Compound & Symmetry & System & Theory & Result \\
\hline
Rb$_{2}$PdH$_{6}$ (rubidium palladium hydride) & Fm$\bar{3}$m & (001) plane strained biaxially by +1%, remaining dimensions unchanged & G0W0+BSE & lowest direct exciton binding energy 1.408 eV; n(589 nm) with excitonic effects 1.757 \\
Y$_{2}$TaNbO$_{8}$ (yttrium tantalum niobium oxide) & P2 & - & HSE06+BSE & lowest direct exciton binding energy 1.317 eV; E$_{opt}$ (first bright exciton) 4.699 eV; 589 nm reflectivity 13.54 %; index of refraction at 589 nm 2.165 \\
SO$_{2}$ & P2$_{1}$ & at p = 1.5 GPa & HSE06+BSE & lowest direct exciton binding energy 3.159 eV; E$_{opt}$ (first bright exciton) 1.604 eV \\
C16H11BrO & P1 & - & HSE06+BSE & lowest direct exciton binding energy 1.842 eV; E$_{opt}$ (first bright exciton) 2.288 eV \\
Al$_{2}$NbVO$_{8}$ (aluminum niobium vanadium oxide) & Pmma & +2.4% biaxial strain parallel to (001) & HSE06+BSE & lowest direct exciton binding energy 1.573 eV; E$_{opt}$ (first bright exciton) 3.385 eV; n(589 nm) with excitonic effects 2.112 \\
C$_{3}$H$_{6}$N$_{8}$ & P$\bar{1}$ & +2% biaxial strain parallel to (001) & HSE06+BSE & lowest direct exciton binding energy 1.210 eV; E$_{opt}$ (first bright exciton) 4.165 eV; n(589 nm) with excitonic effects 1.902 \\
ecandrewsite (ZnTiO$_{3}$) & - & +3% biaxial strain parallel to (0001) & HSE06+BSE & lowest direct exciton binding energy 0.452 eV; E$_{opt}$ (first bright exciton) 4.296 eV; n(589 nm) with excitonic effects 2.428 \\
Sc$_{2}$Al$_{3}$BN$_{6}$ & R3 & +2% biaxial strain parallel to (0001) & HSE06+BSE & lowest direct exciton binding energy 0.584 eV; E$_{opt}$ (first bright exciton) 3.981 eV; n(589 nm) with excitonic effects 2.516 \\